DFT results

crystal	symmetry	system	method	remark	result
Zr<sub>3</sub>GeO<sub>8</sub>	#121	neutral Zr vacancy (VZr), site 4d at 0 0.5 0.25, Zr-rich	DFT-r2SCAN	-	total magnetic moment change ΔM 0.0 μB
InCdAgS<sub>3</sub>	#8	In-on-Cd antisite defect (InCd)	r2SCAN+rVV10 with HSE06 band edges	-	(+/0) donor level above the valence band 1.23 eV; (+/0) donor level below the conduction band 0.02 eV
(10-1)-oriented Y<sub>5</sub>LaS<sub>6</sub> surface	#12	top layer Y5LaS6, then Y5LaS6	DFT-r2SCAN	-	Δz of surface Y (positive away from the slab center) -0.20 angstrom; Δz of surface La (positive away from the slab center) -0.05 angstrom
AgCd2AlO4	I-42m	(110) surface, ending in AgAlO2 over O, from the bulk band edges	DFT-HSE06	-	electron affinity (EA) 5.1 eV
CuYBaSe<sub>3</sub>	#63	Se vacancy (VSe), site 8f at 0 0.36 0.56	r2SCAN+rVV10 with HSE06 band edges	further charges may be stable	ZPL energy for hole capture by the +1 charge state 0.91 eV; Franck–Condon shift for hole capture at charge +1 0.60 eV; average phonon energy for hole capture in charge state +1 16 meV; lower bound on the HR factor for hole capture at charge +1 38.1; crossing-point barrier for nonradiative multiphonon hole capture by the center in charge state +1 0.04 eV
orthorhombic ZnSiN2	Pna21	self-trapped electron	DFT-r2SCAN	no self-trapped carrier was found	polaron stabilization energy 0.00 eV
hexagonal MnPtGa	P63/mmc	(10-10) surface, ending in half a plane of Mn over PtGa	DFT-r2SCAN	-	Δz of surface Mn (positive away from the slab center) -0.32 angstrom
AuBaP	#194	-	r2SCAN+rVV10	-	distance between the nearest gold and phosphorus atoms 2.55 angstrom; distance between the nearest barium and gold atoms 3.40 angstrom
AlBeLa<sub>3</sub>S<sub>7</sub>	#173	Al-site Si (SiAl)	DD-RSH-CAM	further charges may be stable	(+/-) transition level above the valence band 1.98 eV; (+/-) transition level below the conduction band 1.34 eV
LiCrP2O7	P21	(001) surface, ending in O over PO and O	r2SCAN+U	-	energy of occupied surface states above the valence band maximum 0.99 eV; depth of empty surface states below the conduction band minimum 0.31 eV; mean tensile surface stress (τ<sub>11</sub> + τ<sub>22</sub>)/2 0.0 N/m
Ti<sub>2</sub>Tb<sub>2</sub>O<sub>5</sub>S<sub>2</sub>	#139	O-on-S antisite defect (OS)	r2SCAN with HSE06 band edges	4f levels left out	(+/0) donor level above the valence band 0.04 eV; (+/0) donor level below the conduction band 1.85 eV
(001)-oriented C<sub>13</sub>H<sub>11</sub>CdCl<sub>2</sub>NO<sub>5</sub> surface	#4	top layer Cl, then Cl and Cd and, on the other side, top layer H, then H and CN	r2SCAN+rVV10	-	surface energy averaged over both terminations 0.31 J m⁻²; energy of occupied surface states above the valence band maximum 0.43 eV; depth of empty surface states below the conduction band minimum 0.18 eV; isotropic part of the mean tensile surface stress 0.1 N/m
(100)-oriented polar orthorhombic HfO<sub>2</sub> surface	#29	top layer O, then O and Hf	DFT-r2SCAN	-	computed electronic band gap of the surface 4.29 eV
Li2SrGeS4	I-42m	(110) surface, ending in half a plane of Li over S	DFT-r2SCAN	-	mean tensile surface stress (τ<sub>11</sub> + τ<sub>22</sub>)/2 0.3 N/m
SiSeS	#14	Se-site N (NSe)	r2SCAN+rVV10 with HSE06 band edges	further charges may be stable	ZPL energy for electron capture by the 0 charge state 2.60 eV; reorganization energy for electron capture by the q = 0 defect 0.51 eV; mean phonon energy ħω for electron capture at q = 0 64 meV; Huang–Rhys factor (lower bound) for electron capture in the 0 charge state 8.0; classical barrier height E<sub>b</sub> for radiationless electron capture at defect charge 0 2.13 eV; emission peak energy for radiative electron capture in charge state 0 2.09 eV
Mg2InSbN4	Pmn21	Li on Mg's site, in equilibrium with the phases into which the crystal would decompose	r2SCAN with HSE06 band edges	further charges may be stable	defect formation energy at mid-gap 2.14 eV